We ran r2SCAN on CaAu (Cmcm) and found that its phonon-limited resistivity at 300 K is 15 μΩ cm.
We ran r2SCAN+rVV10 and r2SCAN on BiAuCaSr (F-43m) (remark: signs depend on the cell's orientation) and found that its piezoelectric stress coefficient (e14) is 0.05 C/m².